Computed values

formula, space group, system, theory, remark, result
tetragonal Cu2MgSnTe4, "I-4, tetragonal", F-for-Te substitution (F_Te), hybrid DFT (HSE06), further charges may be stable, (+1/-1) charge transition level above the VBM 0.32 eV; (+1/-1) charge transition level below the CBM 0.40 eV
CuSi2P3, Cc, "Cu on Si's site, site 4a at 0.01 0.25 0.5", DD-RSH-CAM, -, (0/-1) charge transition level above the VBM 0.05 eV; (0/-1) charge transition level below the CBM 0.87 eV
rhombohedral perovskite LaAlO3, -, H interstitial paired with a Sr-for-La substitution (H_i–Sr_La), hybrid DFT (HSE06), -, (+1/0) charge transition level above the VBM 0.09 eV; (+1/0) charge transition level below the CBM 5.37 eV; (0/-2) charge transition level above the VBM 4.48 eV; (0/-2) charge transition level below the CBM 0.98 eV
monoclinic Sr2TaN3, "C2/c, monoclinic", N self-interstitial (N_i), r²SCAN with HSE06 band edges, -, (+3/+2) charge transition level above the VBM 0.26 eV; (+3/+2) charge transition level below the CBM 3.26 eV; (+2/+1) charge transition level above the VBM 0.26 eV; (+2/+1) charge transition level below the CBM 3.25 eV
monoclinic Sr3Al2As4, "C2/c, monoclinic", As self-interstitial (As_i), hybrid DFT (HSE06), -, (0/-1) charge transition level above the VBM 0.68 eV; (0/-1) charge transition level below the CBM 1.10 eV
MgB2C2, Cmce, interstitial B, hybrid DFT (HSE06), further charges may be stable, (+3/+1) charge transition level above the VBM 0.59 eV; (+3/+1) charge transition level below the CBM 1.31 eV; (+1/-1) charge transition level above the VBM 1.07 eV; (+1/-1) charge transition level below the CBM 0.82 eV; (-1/-2) charge transition level above the VBM 1.68 eV; (-1/-2) charge transition level below the CBM 0.21 eV
rhombohedral WS2, -, W self-interstitial (W_i), hybrid DFT (HSE06), further charges may be stable, (+2/+1) charge transition level above the VBM 0.42 eV; (+2/+1) charge transition level below the CBM 1.18 eV; (+1/0) charge transition level above the VBM 1.00 eV; (+1/0) charge transition level below the CBM 0.60 eV
melt-quenched amorphous InGaZnO4, -, "Cu-for-In substitution (Cu_In), avg. over sites", hybrid DFT (HSE06), this method failed its lab check; a learned potential made the glass, (0/-1) charge transition level above the VBM 1.12 eV; (0/-1) charge transition level below the CBM 1.57 eV
diamond-cubic Ge, "Fd-3m, cubic", Y at a substitutional site (Y_Ge), r²SCAN with HSE06 band edges, further charges may be stable, (+1/-1) charge transition level above the VBM 0.03 eV; (+1/-1) charge transition level below the CBM 0.74 eV
orthorhombic ordered Sr0.5Ca1.5Ge, "Pmc21, orthorhombic", "Ca vacancy (V_Ca), 2b position, fractional coordinates 0.5, 0.18, 0.67", hybrid DFT (HSE06), further charges may be stable, (+2/-2) charge transition level above the VBM 0.11 eV; (+2/-2) charge transition level below the CBM 0.71 eV
K2ZrSi3O9, P63/m, Nb on Zr's site, r²SCAN with HSE06 band edges, -, (+1/0) charge transition level above the VBM 4.50 eV; (+1/0) charge transition level below the CBM 2.18 eV; (0/-1) charge transition level above the VBM 5.71 eV; (0/-1) charge transition level below the CBM 0.97 eV
Sr2ZnWO6, P21/c, W on Zn's site, r²SCAN with HSE06 band edges, "further charges may be stable; The perfect crystal gains by a distortion that a defect or a carrier set off in another calculation, so it is probably unstable at 0 K, and these numbers are for the undistorted form", (+1/0) charge transition level above the VBM 4.08 eV; (+1/0) charge transition level below the CBM 0.51 eV; (0/-1) charge transition level above the VBM 4.14 eV; (0/-1) charge transition level below the CBM 0.44 eV; (-1/-2) charge transition level above the VBM 4.20 eV; (-1/-2) charge transition level below the CBM 0.39 eV